DFT results

Crystal & Symmetry & Case & Theory & Remark & Formation energy [eV] \\
\hline
ordered Hf0.25Ti0.75Zn & P4/mmm, #123 & V_Hf^{0} defect, 32-atom cell, from the pure elements & LDA & doubtful: it includes the strain energy of another functional's geometry & 2.8 \\